First-principles data

| Compound | Symmetry | Functional | ΔH_f [eV per atom] |
|---|---|---|---|
| CaSnTeO6 | P312 | DFT-PBEsol | -1.9 |